crystal & space group & theory & unsigned on-site spin magnetic moment (Np, w/ SOC) [μ_B] \\
\hline
Rb₃La₂NpS₆ & C2/m & r²SCAN+rVV10 & 3.51 \\